First-principles data

NaAlSbH (space group P6₃mc, No. 186) by PET-OMat-S (machine-learned potential) -> Voigt–Reuss–Hill shear modulus 18.76 GPa, modulus of elasticity (Hill average) 45.24 GPa, elastic stiffness c11 73.62 GPa, elastic stiffness c12 14.91 GPa, elastic stiffness c13 9.35 GPa, elastic stiffness c33 33.73 GPa
Sn₇S₅Se₂ (space group R-3m, No. 166) by PET-OMAD-S (machine-learned potential) -> Voigt–Reuss–Hill shear modulus 24.28 GPa, modulus of elasticity (Hill average) 63.91 GPa, elastic stiffness c11 90.25 GPa, elastic stiffness c12 33.45 GPa, elastic stiffness c13 50.22 GPa, elastic stiffness c33 72.77 GPa
Nb2W2C3 (space group Imm2) by PET-OMat-S (machine-learned potential) -> Voigt–Reuss–Hill shear modulus 164.4 GPa, modulus of elasticity (Hill average) 412.9 GPa, Voigt-Reuss-Hill Poisson ratio ν_VRH 0.256, longitudinal wave speed cL in a polycrystal 6.585 km s⁻¹, transverse elastic wave velocity in the polycrystal 3.772 km s⁻¹, Debye temperature (elastic) 543.4 K
TiMnRhPb (space group F-43m, No. 216) by HISS -> Voigt–Reuss–Hill shear modulus 104.1 GPa, modulus of elasticity (Hill average) 264.1 GPa, elastic stiffness c11 305.2 GPa, elastic stiffness c12 132.7 GPa, elastic stiffness c44 118.0 GPa, Voigt-Reuss-Hill Poisson ratio ν_VRH 0.269
NiRh3Al8 (space group Pm-3m) by PET-OMat-S (machine-learned potential) -> Voigt–Reuss–Hill shear modulus 25.11 GPa, modulus of elasticity (Hill average) 70.46 GPa, elastic stiffness c11 151.8 GPa, elastic stiffness c12 106.1 GPa, elastic stiffness c44 26.74 GPa, Voigt-Reuss-Hill Poisson ratio ν_VRH 0.403
ZrRuCuZn (space group Pmmm, No. 47) by SevenNet-l3i5 (machine-learned potential) (remark: doubtful: it relaxed to a cell whose proportions differ from the given one's by over 8%) -> Voigt–Reuss–Hill shear modulus 38.44 GPa, modulus of elasticity (Hill average) 106.0 GPa, Voigt-Reuss-Hill Poisson ratio ν_VRH 0.379, longitudinal wave speed cL in a polycrystal 4.822 km s⁻¹, transverse elastic wave velocity in the polycrystal 2.127 km s⁻¹, Debye temperature (elastic) 285.5 K
AuAgCl₆ (space group R-3, No. 148) by PET-MAD-S 1.6 (machine-learned potential) -> Voigt–Reuss–Hill shear modulus 11.28 GPa, modulus of elasticity (Hill average) 28.74 GPa, elastic stiffness c11 30.82 GPa, elastic stiffness c12 6.79 GPa, elastic stiffness c13 21.30 GPa, elastic stiffness c33 52.97 GPa
Ba₂PI (space group P-3m1, No. 164) by PET-OMat-S (machine-learned potential) -> Voigt–Reuss–Hill shear modulus 11.62 GPa, modulus of elasticity (Hill average) 29.80 GPa, elastic stiffness c11 40.85 GPa, elastic stiffness c12 17.64 GPa, elastic stiffness c13 10.08 GPa, elastic stiffness c33 48.21 GPa
NbV2In3 (space group C2/m) by PET-OMAD-S (machine-learned potential) -> Voigt–Reuss–Hill shear modulus 49.75 GPa, modulus of elasticity (Hill average) 132.9 GPa, Voigt-Reuss-Hill Poisson ratio ν_VRH 0.336, longitudinal wave speed cL in a polycrystal 4.857 km s⁻¹, transverse elastic wave velocity in the polycrystal 2.416 km s⁻¹, Debye temperature (elastic) 310.8 K
InScAu₂Si₂ (space group P-6m2, No. 187) by PET-OMAD-S (machine-learned potential) -> Voigt–Reuss–Hill shear modulus 47.18 GPa, modulus of elasticity (Hill average) 122.2 GPa, elastic stiffness c11 196.5 GPa, elastic stiffness c12 93.76 GPa, elastic stiffness c13 47.96 GPa, elastic stiffness c33 145.2 GPa
Hg5S2Se2Te (space group R3m) by DFT (PBEsol) -> Voigt–Reuss–Hill shear modulus 14.11 GPa, modulus of elasticity (Hill average) 38.76 GPa, elastic stiffness c11 70.96 GPa, elastic stiffness c12 44.58 GPa, elastic stiffness c13 36.55 GPa, elastic stiffness c33 83.43 GPa
BaLa2SnO6 (space group R3) by DFT (PBEsol) -> Voigt–Reuss–Hill shear modulus 34.33 GPa, modulus of elasticity (Hill average) 92.49 GPa, elastic stiffness c11 190.5 GPa, elastic stiffness c12 114.2 GPa, elastic stiffness c13 70.64 GPa